PBE0-D3(BJ)//ωB97X-D3(BJ) run on dissociative electron attachment to gas-phase OsO₃ yielding O⁻ and OsO₂ (remark: not checked against measurements) finished: thermodynamic threshold energy at 0 K = 4.64 eV
PBE0-D3(BJ)//ωB97X-D3(BJ) run on gas-phase dissociative electron attachment e⁻ + SiF2(SMe) → SiF(SMe)⁻ + F (remark: not checked against measurements) finished: thermodynamic threshold energy at 0 K = 3.96 eV
PBE0-D3(BJ)//ωB97X-D3(BJ) run on the gas-phase ion-pair formation e⁻ + SnH2(OMe)2 → SnH2(OMe)⁻ + OCH3⁺ (rearranged) + e⁻ (remark: not checked against measurements) finished: thermodynamic threshold energy at 0 K = 8.37 eV
r2SCAN-D4//ωB97X-D3(BJ) run on gas-phase electron-impact dissociative ionization e + GeHF₃ → GeHF₂⁺ + F + 2e (remark: not checked against measurements) finished: thermodynamic threshold energy at 0 K = 14.46 eV
B2GP-PLYP-D3(BJ)//ωB97X-D3(BJ) run on the gas-phase dissociative electron attachment e⁻ + TeO3 → TeO2⁻ + O (remark: not checked against measurements) finished: thermodynamic threshold energy at 0 K = -0.39 eV
CCSD(T)//ωB97X-D3(BJ) run on the gas-phase dissociative electron attachment e⁻ + MnI(CO)2 → Mn(CO)2 + I⁻ (remark: not checked against measurements; spin-contaminated) finished: thermodynamic threshold energy at 0 K = 0.10 eV
ωB97M-V//ωB97X-D3(BJ) run on reaction ReOCl₃(g) + e⁻ → ReOCl₂⁺(g) + Cl⁻(g) + e⁻ (remark: not checked against measurements; a ground state's spin is unsure) finished: thermodynamic threshold energy at 0 K = 8.62 eV
PBE0-D3(BJ)//ωB97X-D3(BJ) run on the gas-phase dissociative ionization e⁻ + PH2(SiH3) → PH(SiH3) + H⁺ + 2 e⁻ (remark: not checked against measurements) finished: thermodynamic threshold energy at 0 K = 16.97 eV
ωB97M-V//ωB97X-D3(BJ) run on reaction Sc(SiH₃)Cl₂(g) + e⁻ → ScCl₂(g) + SiH₃⁺(g) + 2e⁻ (remark: not checked against measurements; unsure, as CCSD(T) disagrees) finished: thermodynamic threshold energy at 0 K = 10.33 eV
CCSD(T)//ωB97X-D3(BJ) run on gas-phase dissociative electron attachment e⁻ + SH(OMe) → S(OMe)⁻ + H (remark: not checked against measurements) finished: thermodynamic threshold energy at 0 K = 1.58 eV
CCSD(T)//ωB97X-D3(BJ) run on the gas-phase dissociative ionization e⁻ + SiF3(O2CH) → SiF2(O2CH)⁺ + F + 2 e⁻ (remark: not checked against measurements) finished: thermodynamic threshold energy at 0 K = 14.08 eV
r2SCAN-D4//ωB97X-D3(BJ) run on process GeOF₂(g) + e⁻ → GeOF(g) + F⁺(g) + 2e⁻ (remark: not checked against measurements) finished: thermodynamic threshold energy at 0 K = 21.95 eV
PBE0-D3(BJ)//ωB97X-D3(BJ) run on gas-phase dissociative electron attachment e⁻ + AlMe2(PH3) → AlMe(PH3) + CH3⁻ (remark: not checked against measurements) finished: thermodynamic threshold energy at 0 K = 2.38 eV
ωB97M-V//ωB97X-D3(BJ) run on electron-impact fragmentation of SnClI₂ gas into a rearranged SnI₂⁺ cation and the atomic anion Cl⁻ (remark: not checked against measurements) finished: thermodynamic threshold energy at 0 K = 7.29 eV
PBE0-D3(BJ)//ωB97X-D3(BJ) run on gas-phase dissociative ionization e⁻ + SeCl(OMe) → Se(OMe)⁺ + Cl + 2 e⁻ (remark: not checked against measurements) finished: thermodynamic threshold energy at 0 K = 11.38 eV
ωB97M-V//ωB97X-D3(BJ) run on the gas-phase ion-pair formation e⁻ + SnH2Br → SnH2⁺ (as loosely held pieces) + Br⁻ + e⁻ (remark: not checked against measurements) finished: thermodynamic threshold energy at 0 K = 6.74 eV